When Sr3MgFe2O9 (P3m1) is calculated with PET-OMat-S (machine-learned potential) (remark: without LO-TO splitting), the highest zone-center phonon frequency is 594 cm⁻¹.
We ran MACE-MPA-0 (machine-learned potential) on LaWO4 (C2/c) (remark: without LO-TO splitting) and found that its highest zone-center phonon frequency is 671 cm⁻¹.
When Na₄TiVF₁₀ (C2/m, #12) is calculated with MACE-MPA-0 (machine-learned potential) (remark: without LO-TO splitting), the highest zone-center phonon frequency is 516 cm⁻¹.
We ran r2SCAN on Cu₃VS₃Te (R3m, #160) (remark: without LO-TO splitting) and found that its highest zone-center phonon frequency is 443 cm⁻¹.
When V₈W (I4/mmm, #139) is calculated with r2SCAN (remark: without LO-TO splitting), the highest zone-center phonon frequency is 263 cm⁻¹.
When TaNbGe (P6̄2m, #189) is calculated with PET-OMat-S (machine-learned potential) (remark: without LO-TO splitting), the highest zone-center phonon frequency is 301 cm⁻¹.
When Ni₂AuAgPb₄ (P2/m, #10) is calculated with HSE06 (remark: without LO-TO splitting), the highest zone-center phonon frequency is 175 cm⁻¹.
When HfNiGe (P4/nmm, #129) is calculated with MACE-MPA-0 (machine-learned potential) (remark: without LO-TO splitting), the highest zone-center phonon frequency is 226 cm⁻¹.
We ran MACE-MPA-0 (machine-learned potential) on CsNaZn2P2 (P4mm) (remark: without LO-TO splitting) and found that its highest zone-center phonon frequency is 272 cm⁻¹.
When TiGe (Cmmm, #65) (on the lattice of TiSi) is calculated with HSE06 (remark: without LO-TO splitting), the highest zone-center phonon frequency is 325 cm⁻¹.
We ran PET-MAD-S 1.6 (machine-learned potential) on Sc₃Al₂N₅ (I4̄m2, #119) (remark: without LO-TO splitting) and found that its highest zone-center phonon frequency is 755 cm⁻¹.
When YNiZn₄ (F4̄3m, #216) is calculated with MACE-MPA-0 (machine-learned potential) (remark: without LO-TO splitting), the highest zone-center phonon frequency is 267 cm⁻¹.
When Cs₄Cu₂PSb (Amm2, #38) is calculated with r2SCAN (remark: without LO-TO splitting), the highest zone-center phonon frequency is 359 cm⁻¹.
We ran PET-OMat-S (machine-learned potential) on Nb₃MnFe₂ (P4/mmm, #123) (remark: without LO-TO splitting) and found that its highest zone-center phonon frequency is 253 cm⁻¹.
We ran PET-MAD-S 1.6 (machine-learned potential) on Mg₂ZnAl₂ (P2/m, #10) (remark: doubtful; without LO-TO splitting) and found that its highest zone-center phonon frequency is 346 cm⁻¹.
We ran MACE-MPA-0 (machine-learned potential) on Mg₃Ru₂In₂ (R3̄m, #166) (remark: without LO-TO splitting) and found that its highest zone-center phonon frequency is 273 cm⁻¹.
When KIBr₂ (R3̄m, #166) is calculated with PET-OMat-S (machine-learned potential) (remark: without LO-TO splitting), the highest zone-center phonon frequency is 156 cm⁻¹.
When Cu3FePdNi3 (P4mm) is calculated with EAM (force field) (remark: without LO-TO splitting), the highest zone-center phonon frequency is 288 cm⁻¹.
We ran PET-OMat-S (machine-learned potential) on NaCuPS₄ (I4̄, #82) (remark: without LO-TO splitting) and found that its highest zone-center phonon frequency is 498 cm⁻¹.
When CaScSb₂ (I4/mmm, #139) is calculated with r2SCAN (remark: without LO-TO splitting), the highest zone-center phonon frequency is 262 cm⁻¹.
We ran r2SCAN+D3(BJ) on C₂₉H₂₃OP (Cc, #9) (at 1 GPa) (remark: without LO-TO splitting) and found that its highest zone-center phonon frequency is 3235 cm⁻¹.
When Li₄SiGeS₆ (P1, #1) is calculated with PET-OMat-S (machine-learned potential) (remark: without LO-TO splitting), the highest zone-center phonon frequency is 568 cm⁻¹.
We ran PBEsol on Cs2CeI6 (P-3m1) (remark: without LO-TO splitting) and found that its highest zone-center phonon frequency is 166 cm⁻¹.
We ran r2SCAN+D3(BJ) on C₁₈H₈B₂N₄O₄ (P1̄, #2) (at 1 GPa) (remark: without LO-TO splitting) and found that its highest zone-center phonon frequency is 3257 cm⁻¹.
We ran MACE-MPA-0+D3(BJ) (machine-learned potential) on SnGa₄Te₇ (Pc, #7) (remark: without LO-TO splitting) and found that its highest zone-center phonon frequency is 224 cm⁻¹.
When Nb₄VCo₅ (P4/mmm, #123) is calculated with SevenNet-l3i5 (machine-learned potential) (remark: without LO-TO splitting), the highest zone-center phonon frequency is 215 cm⁻¹.
We ran optPBE-vdW on RbBeP (P6₃/mmc, #194) (remark: without LO-TO splitting) and found that its highest zone-center phonon frequency is 571 cm⁻¹.
When sodium chromate(VI) (R3̄, #148) (+0.5% biaxial strain in the (0001) plane) is calculated with r2SCAN (remark: without LO-TO splitting), the highest zone-center phonon frequency is 971 cm⁻¹.
We ran PBEsol on Ti₄IrNi₃ (R3̄m, #166) (remark: without LO-TO splitting) and found that its highest zone-center phonon frequency is 271 cm⁻¹.
When In₂B₂NAs₃ (Amm2, #38) is calculated with PBEsol (remark: without LO-TO splitting), the highest zone-center phonon frequency is 1153 cm⁻¹.
When ThBi (R3̄m, #166) (-1% uniaxial strain along [0001]) is calculated with PBEsol (remark: without LO-TO splitting), the highest zone-center phonon frequency is 139 cm⁻¹.
We ran PET-OMat-S (machine-learned potential) on Pd2Ni2Al (I4/mmm) (remark: without LO-TO splitting) and found that its highest zone-center phonon frequency is 293 cm⁻¹.